DFT results

r²SCAN+rVV10 gives the etch step *Mo + *NH2 + HF(g) → *Mo-F + NH3(g) (HF turning NH2 into NH3; once the site has reacted with 2 HF) on bare β-Mo2N(001) (1.44 nm² cell) (remark: r2SCAN+rVV10's magnetism here may be an artefact; the surface is metastable, as it has a lower form) an interatomic Mo-F distance in the activated complex (bond made by the reaction) of 2.27 Å, an interatomic N-H distance in the activated complex (bond made by the reaction) of 1.54 Å, a r(F-H) at the TS, bond broken of 1.04 Å, a N-Mo interatomic distance at the saddle point, shorter of two bonds the reaction breaks of 2.23 Å, a N–Mo distance at the saddle point, longer of two bonds broken by the reaction of 2.34 Å and a lower-bound estimate of the imaginary harmonic frequency at the transition state of 179 cm-1.